First-principles data

tetragonal Nb$_2$P$_4$Si$_4$TaW (I4mm, #107)
functional: r²SCAN
ΔE$_f$: -0.58 eV atom⁻¹